Calculated properties

[r2SCAN+DMFT at 600 K] nickel orthosilicate spinel: DMFT fractional weight of one magnetic ion species in the states at the poorer gap edge = 55 %
[DFT-r2SCAN] PtSi₃P₂ [P1], (1 0 2) surface (remark: may be polar): E_surf = 1.3 J/m2